Calculated properties

formula	symmetry	theory	near-Fermi-level density of states (DOS, window half-width ≈ 0.2 eV) [states/eV per atom]	mean carrier speed at the Fermi energy [10⁵ m/s]	spin polarization around the Fermi energy [%]	maximum spin magnetic moment on a single atom [μ_B]
Mn2AlIn	P4/mmm, No. 123	WC	0.627	4.203	-37.86	2.814